Calculated properties

[r2SCAN, with a whole hole] Ca7Mg2Sb2Te6 in P-3m1, element: Mg, hole: whole: first inflection of the Mg K edge with a whole hole = 1305.1 eV, first peak of the Mg K edge with a whole hole = 1306.7 eV, cross-section at the first peak of the Mg K edge with a whole hole = 0.273 Mb, tallest peak of the Mg K edge with a whole hole = 1306.7 eV